Computed values

HSE06 ΔSCF on r2SCAN+rVV10 geometries predicts that a C atom (in C7H11NZr; bonded to H, 2 C and Zr; one of 5 alike) of the adsorbed product of the step O-H* + O-Zr(C5H5)(NMe2)2* → (O)2Zr(C5H5)(NMe2)* + HNMe2 (earlier: ZrCp(NMe2)3 binds at O-H and loses NMe2 as HNMe2) on amorphous SiO2 with 4.1 OH per nm² (coverage 0.69 per nm²) (remark: its lab check passed, but had no case like this; one small patch, and a learned potential made the glass; the surface is metastable, as it has a lower form; the product may have lower forms) has a binding energy Eb of the carbon 1s level with respect to the vacuum level of the surface without adsorbates (calibrated to one measured line) of 290.79 eV.